Relaxed structures from a DFT study of the aqueous cleavage of the Nb-O bond of NbO(OH)2-ONbO(OH)2 (a cluster model of Nb2O5) by H3PO4; 3 further explicit waters

They can include metastable forms and fragments. Learned potentials proposed many of the starting structures.

An intermediate (13 H, 2 Nb, 14 O and 1 P atoms, singlet), relaxed in B3LYP-D4 in a continuum of water:
30
pbc="F F F"
O -3.439 -0.284 -0.319
Nb -1.729 -0.409 0.604
O -0.556 -0.248 2.215
O -1.192 -2.012 0.119
O -0.676 0.713 -0.536
Nb 1.018 1.349 -1.163
O 1.256 2.805 -0.245
O 0.497 2.145 -2.86
O 3.087 1.36 -2.124
O 3.695 -1.863 0.469
P 2.293 -1.387 0.522
O 1.725 -1.435 1.992
O 1.37 -2.349 -0.358
O 2.07 0.05 0.006
O -2.501 1.74 1.459
O -3.145 -1.047 2.273
O 0.945 -0.642 -2.578
H -0.647 0.484 2.843
H 0.383 -2.282 -0.163
H 0.359 1.593 -3.646
H 3.829 1.124 -1.542
H -2.943 1.724 2.323
H 0.838 -0.948 2.127
H 1.118 -1.438 -2.035
H -4.102 0.389 -0.102
H -1.798 2.405 1.542
H -3.948 -1.535 2.028
H -2.761 -1.498 3.043
H 1.6 -0.669 -3.293
H 3.353 2.164 -2.6

An intermediate (13 H, 2 Nb, 14 O and 1 P atoms, singlet), relaxed in B3LYP-D4 in a continuum of water:
30
pbc="F F F"
O -3.554 -0.224 -0.863
Nb -1.843 -0.424 0.022
O -0.59 -0.016 1.554
O -1.584 -2.154 -0.146
O -0.636 0.237 -1.307
Nb 1.194 0.492 -1.827
O 1.168 2.391 -2.272
O 1.238 -0.134 -3.448
O 3.428 0.85 -1.659
O 3.231 -2.906 0.4
P 1.919 -2.225 0.284
O 1.536 -1.555 1.667
O 0.787 -3.29 -0.039
O 1.839 -1.145 -0.809
O -2.293 1.917 0.488
O 1.35 1.49 0.383
O -3.228 -0.603 1.834
H -0.883 0.392 2.383
H -0.14 -2.901 -0.097
H 1.209 3.021 -1.535
H 3.733 1.764 -1.531
H -1.503 2.419 0.744
H 0.699 -0.994 1.666
H -4.1 -0.997 1.669
H -4.158 0.523 -0.724
H -2.703 2.429 -0.228
H 2.194 1.341 0.835
H 0.668 1.03 0.935
H -2.878 -1.031 2.633
H 3.903 0.302 -1.013

An intermediate (13 H, 2 Nb, 14 O and 1 P atoms, singlet), relaxed in B3LYP-D4 in a continuum of water:
30
pbc="F F F"
O -0.699 -0.284 -2.287
Nb -1.389 -1.019 -0.863
O -2.566 0.453 -0.276
O -2.659 -2.246 -1.639
O 0.002 -0.473 0.509
Nb 2.184 0.303 0.375
O 3.774 0.958 0.167
O 2.335 -1.413 -0.601
O 2.268 -0.351 2.197
O -1.315 2.508 0.859
P 0.112 3.013 0.42
O 0.272 4.364 1.241
O 1.182 2.033 0.924
O 0.225 3.317 -1.036
O 1.534 1.046 -1.656
O -2.114 -2.148 1.152
O 0.074 -2.717 -0.907
H 0.235 4.273 2.209
H -3.108 -2.989 -1.209
H 3.088 -1.568 -1.191
H 3.044 -0.179 2.752
H -1.721 1.725 0.372
H -0.309 -0.387 1.423
H 1.004 -2.338 -0.834
H -3.243 0.253 0.39
H 0.779 0.511 -2.015
H -2.781 -2.85 1.101
H -1.422 -2.488 1.743
H 0.05 -3.273 -1.702
H 1.164 1.967 -1.617

The products' complex (13 H, 2 Nb, 14 O and 1 P atoms, singlet), relaxed in B3LYP-D4 in a continuum of water:
30
pbc="F F F"
O 0.584 -2.193 0.407
Nb -0.107 -2.181 -1.465
O 1.95 0.18 0.966
O -2.009 -2.079 -0.886
O 1.241 -1.004 -2.135
Nb 0.824 2.193 0.312
O -0.041 3.638 -0.086
O 0.369 2.338 2.536
O 2.506 2.977 0.883
O -2.913 -0.284 0.737
P -1.667 0.225 1.553
O -0.957 -1.043 2.172
O -0.689 0.846 0.527
O -2.074 1.161 2.638
O 1.282 1.587 -1.499
O -1.158 -1.457 -3.348
O 0.277 -3.754 -2.053
H 1.524 -0.683 0.749
H -2.524 -2.903 -0.865
H -0.56 2.104 2.791
H 3.165 2.468 1.379
H -2.649 -0.995 0.058
H 1.246 -0.027 -1.932
H -0.377 -1.554 1.523
H 1.02 2.132 -2.257
H 2.889 0.085 0.746
H -0.72 -0.779 -3.889
H -2.092 -1.201 -3.267
H 1.06 -2.972 0.737
H 0.598 3.175 2.969

The products' complex (13 H, 2 Nb, 14 O and 1 P atoms, singlet), relaxed in B3LYP-D4 in a continuum of water:
30
pbc="F F F"
O -1.631 1.608 2.297
Nb -0.615 -0.038 2.584
O 0.862 -1.726 2.372
O -1.292 -1.504 -1.178
O 1.102 0.959 2.392
Nb 0.861 -1.02 -1.529
O -1.726 -1.149 1.399
O 2.491 -0.107 -2.015
O 1.448 -1.965 -0.18
O -1.247 2.672 -0.084
P 0.139 2.153 -0.641
O 1.258 2.632 0.369
O 0.115 0.61 -0.528
O 0.36 2.687 -2.011
O -0.031 0.311 -3.35
O 0.748 -2.386 -2.898
O -0.907 -0.451 4.227
H 1.285 2.042 1.192
H -2.273 -1.856 1.778
H -1.549 -2.41 -1.414
H 1.937 0.523 2.621
H 0.531 -2.583 2.688
H -1.465 2.326 0.836
H -1.53 -1.377 -0.208
H -0.968 0.159 -3.552
H 0.036 1.261 -3.085
H 1.145 -1.87 1.42
H 0.376 -2.2 -3.774
H 2.527 0.54 -2.737
H -1.988 2.16 3.01

The reactants' complex (13 H, 2 Nb, 14 O and 1 P atoms, singlet), relaxed in B3LYP-D4 in a continuum of water:
30
pbc="F F F"
O -1.298 0.436 1.568
Nb -0.577 -1.076 1.06
O -0.772 -0.806 -0.958
O -2.623 -2.029 0.667
O 1.287 -0.654 1.06
Nb 2.517 0.73 0.497
O 1.684 2.227 0.135
O 4.186 0.484 -0.464
O 3.329 1.06 2.207
O -2.143 1.256 -1.665
P -1.693 2.679 -1.174
O -0.174 2.86 -1.557
O -2.529 3.735 -1.784
O -1.779 2.698 0.4
O 1.73 -0.06 -1.535
O 0.163 -3.225 0.264
O -0.724 -2.205 2.636
H -1.582 0.45 -1.384
H -1.004 -1.555 -1.529
H 4.276 0.599 -1.422
H 3.214 1.862 2.739
H -2.784 -2.911 1.041
H 0.522 2.599 -0.871
H -2.974 -2.044 -0.239
H 1.805 0.56 -2.278
H 0.767 -0.308 -1.468
H -0.402 -3.99 0.457
H 0.4 -3.303 -0.674
H -1.241 -1.894 3.396
H -1.58 1.826 0.875

The reactants' complex (13 H, 2 Nb, 14 O and 1 P atoms, singlet), relaxed in B3LYP-D4 in a continuum of water:
30
pbc="F F F"
O 2.09 1.003 2.998
Nb 0.661 0.585 2.106
O -0.488 -0.117 3.498
O 1.185 1.733 0.316
O 1.112 -0.985 1.163
Nb 0.358 -2.341 -0.05
O -1.392 -2.271 0.809
O 1.086 -3.839 0.388
O 1.997 -1.501 -1.337
O 0.974 0.788 -2.061
P -0.313 0.947 -2.849
O -0.369 1.969 -3.928
O -1.41 1.279 -1.695
O -0.75 -0.452 -3.452
O -1.421 0.538 0.964
O -0.438 -2.497 -1.857
O -0.198 2.649 2.481
H -0.231 -0.057 4.431
H 1.076 1.371 -0.628
H -1.616 -2.794 1.595
H 1.662 -0.623 -1.707
H 0.99 2.683 0.297
H 2.803 -1.286 -0.84
H -0.031 3.033 3.358
H -1.69 -0.408 0.951
H -1.396 0.812 0.019
H -2.294 1.497 -2.037
H -0.169 -3.245 -2.415
H -1.147 2.764 2.305
H -0.644 -1.237 -2.824
